Calculated properties

aqueous scission of the silicon–oxygen bond in SiF$_{3}$-OSi(OH)$_{3}$ (a molecular model for SiO$_{2}$) by H$_{3}$PO$_{4}$ in the presence of H$_{3}$O⁺, reactants plus 3 explicit H2O, preformed etchant complex conc. 1 M, associative mechanism by ωB97M-V/C-PCM//B3LYP-D4 (remark: this method missed its lab check) -> Gibbs energy ΔG of the post-reactive complex relative to the reactants at infinite separation (25 °C) 42.6 kJ mol⁻¹
Mn substituting for Ru at the Σ7 (321)[-111] symmetric tilt grain boundary in CsCl-type RuAl, 1.0 solute atoms per nm² by PBEsol + Landauer transport (remark: the same calculation in r2SCAN missed its lab check on pure metals' clean boundaries; what a magnetic solute adds depends strongly on the functional; may not be converged) -> spin-up areal resistance 2.01 fΩ m², spin-resolved specific resistance (spin down) 2.23 fΩ m²
the reaction Ta(CH3)Cl2* → Ta(CH3)Cl* + Cl* on N-terminated ε-TaN(10-11) by rev-vdW-DF2 (remark: this method puts whole depositions too far uphill) -> ΔE of reaction with adsorbates at infinite separation -0.55 eV
Mn solute at the Σ11 (332)/[1$\bar{1}$0] symmetrical tilt grain boundary of bcc Mo, 1 solute atom per 0.93 nm² by r2SCAN (remark: this method missed its lab check) -> segregation energy at the most stable site, relative to a substitutional site in bulk Mo (negative = favorable segregation) -0.51 eV
gaseous Cr(CO)4(SMe2), name: tetracarbonyl(dimethyl sulfide)chromium by G0W0@ωB97X-D3(BJ)//ωB97X-D3(BJ) (remark: not checked against measurements) -> negative of the energy of occupied level 7 relative to vacuum, counted from the highest, degenerate levels grouped 13.6 eV, negative of the energy of occupied level 8 relative to vacuum, counted from the highest, degenerate levels grouped 13.8 eV, negative of the energy of occupied level 9 relative to vacuum, counted from the highest, degenerate levels grouped 14.6 eV, negative of the energy of occupied level 10 relative to vacuum, counted from the highest, degenerate levels grouped 15.0 eV, negative of the energy of occupied level 11 relative to vacuum, counted from the highest, degenerate levels grouped 15.0 eV, negative of the energy of occupied level 12 relative to vacuum, counted from the highest, degenerate levels grouped 15.4 eV
amorphous 2:1:1 indium-gallium-zinc oxide, In atom (bonded to 6 O; 3.29 Å from the defect) at an O vacancy (charge +2; the missing O was bonded to 3 In and 1 Ga; nearest metals In at 2.2 Å, In at 2.3 Å, Ga at 2.4 Å, In at 2.5 Å and In at 3.3 Å) by HSE06 on r2SCAN geometries (remark: such values missed their lab check, which had only other elements; a learned potential made the glass; the sign means little, as η is near 1) -> QCC C_Q for In-115 180 MHz
amorphous In-Ga-Zn oxide (In:Ga:Zn = 1:1:2), O atom (bonded to 2 In and 1 Zn; 3.43 Å from the defect) at an O vacancy (charge 0; the missing O was bonded to 2 In and 2 Zn; nearest metals Zn at 1.6 Å, In at 1.9 Å, In at 2.4 Å, Zn at 2.6 Å and Ga at 3.3 Å) by r2SCAN (remark: not checked against measurements; a learned potential made the glass; with the core hole its sign may differ) -> O 1s binding energy shift without final-state effects, relative to the O average in the defect-free film -0.86 eV, O 1s binding energy shift in the initial-state approximation, relative to the same atom without the defect 0.07 eV
dangling bond on an N atom bonded to three Ga, near the Al$_{2}$SiO$_{5}$–GaN(0001) interface, 1.0 Å into the GaN from interface 2, the N face, (000-1), of GaN against Al2SiO5, total charge 0, reaction: N-H + H′2 → N-H′ + HH′ by RPBE (remark: one path at one site in one model; not checked against measurements) -> ΔE‡ (forward) 2.09 eV, activation energy for the reverse reaction, E$_{a}$,r 2.09 eV, ΔE$_{rxn}$ 0.00 eV
crystalline SiGe (F-43m) containing 6.25 Mn_Si impurities per hundred Si sites (1.5×10²¹ cm⁻³), ordered alloy phase, periodic dopants in the neutral charge state, undoped r2SCAN lattice vectors, spin-orbit effects omitted by LAK on r2SCAN geometries (remark: not checked against measurements; its carriers are neither clearly free nor bound; the valence band edge is ill-defined) -> calculated mean energy of the in-gap dopant band (majority spin, VBM = 0) 0.40 eV, calculated E$_{min}$ − E$_{VBM}$ for the majority-spin impurity band in the gap 0.12 eV, calculated top of the majority-spin in-gap impurity band relative to the VBM 0.89 eV, in-gap impurity band filling (majority spin) 9 %, dopant (Mn) contribution to the spin-majority defect band in the gap 23 %, projection of the spin-up (majority) in-gap impurity band onto the atoms adjacent to Mn 35 %
1T-HfS2 (P-3m1), B on S's site, with the pure elements as reservoirs by rev-vdW-DF2 with HSE06 band edges (remark: not checked against measurements) -> formation energy for E$_{F}$ in the middle of the band gap 4.63 eV, most stable charge state with the Fermi level at midgap 3 e
otherwise H-covered Ge(001)-2×1, reaction SiHCl3(g) → SiHCl2* + Cl* (dissociative adsorption; SiHCl2 goes to the Ge atom and Cl to the B atom) at the two atoms of one dimer (bare Ge and bare B), 2.56 nm² cell by RPBE//r2SCAN+rVV10 (remark: r2SCAN+rVV10 missed its lab check on barriers) -> activation barrier relative to the adsorbed state 0.40 eV, saddle-point energy relative to the separated reactants 0.74 eV, overall barrier height, largest energy difference between any state and a later, higher one 0.74 eV
beta-Ga$_{2}$O$_{3}$ (C2/m, no. 12), vacant oxygen site next to a carbon-on-oxygen substitution, 4-fold Ga-coordinated O site (mean distance 2.01 Å) and 3-fold Ga-coordinated O site (mean distance 1.87 Å), total magnetic moment 0 μB for q = +2 and 1 μB for q = +1, metastable configuration for q = +1 by r2SCAN (remark: one charge is never the lowest (negative U)) -> offset ΔQ of the potential energy curve minima for charge states +2 and +1 9.57 amu^½ Å, maximum atomic displacement between charge states +2 and +1 1.08 Å
AlHF* dissociation to AlH* + F* on the (110) face of Al-terminated D0₂₃ (ZrAl3-type) ZrAl$_{3}$ by RPBE//rev-vdW-DF2 (remark: this method puts whole depositions too far uphill) -> ΔE of reaction with adsorbates at infinite separation 0.12 eV
AlN (P6$_{3}$mc, no. 186), Ni substituting for Al at an a-type threading edge dislocation (TED), Burgers vector 1/3⟨11-20⟩, line along [0001], glide plane (1-100), core structure: 4 ring, one defect per 10.0 Å of line by r2SCAN (remark: not checked against measurements) -> Fermi level above the bulk VBM at which the defect at the core changes between charge states +1 and 0 0.80 eV, Fermi level above the bulk VBM at which the defect at the core changes between charge states 0 and -1 1.63 eV, +1/0 charge-state transition energy in the bulk crystal, away from the dislocation, referenced to the bulk valence band edge 0.08 eV, 0/-1 charge-state transition energy in the bulk crystal, away from the dislocation, referenced to the bulk valence band edge 2.02 eV, -1/-2 charge-state transition energy in the bulk crystal, away from the dislocation, referenced to the bulk valence band edge 4.18 eV
IrO2 (P42/mnm), N migration by the interstitial mechanism, at rest N takes a site of O and pushes that atom out by r2SCAN+rVV10 on rescaled r2SCAN geometries (remark: not checked against measurements) -> E$_{m}$ (3D diffusion, without ZPE) 2.38 eV, activation energy for three-dimensional migration including r2SCAN zero-point energy 2.31 eV
amorphous In-Ga-Zn oxide (In:Ga:Zn = 3:2:1), O atom (bonded to 2 In and 2 Ga at 2.04 to 2.23 Å), defect-free, quenched sample 7 by r2SCAN (remark: such values missed their lab check; a learned potential made the glass) -> ¹⁷O quadrupole coupling constant (C_Q) -2.23 MHz, EFG tensor asymmetry 0.52